GGA-PBEsol predicts that Be2Zn3S4Te [R3m, no. 160] (remark: doubtful) has a c-axis κ_lat at 300 K of 15.63 W/mK.
GGA-PBEsol predicts that Zr2GeTiO8 [I-4] (remark: doubtful: two programs disagree under PBEsol) has a c-axis κ_lat at 300 K of 3.995 W/mK.